Simulation summary

When monoclinic (P21/c) HfO2 with Ce on 6.25% of the cation sites (stress-free, one quasi-random Hf30Ce2O64 cell) is calculated with DFT-HSE06 (remark: not checked against measurements), the calculated band-gap energy (counting any defect levels) is 4.18 eV.

We ran DFT-HSE06 on Ga-doped monoclinic ZrO$_{2}$ (P21/c) with Ga on 6.25% of cation sites and charge-compensating vacancies on 1.56% of O sites (stress-free, one quasi-random Zr30Ga2O63 cell) (remark: not checked against measurements) and found that its calculated band-gap energy (counting any defect levels) is 5.30 eV.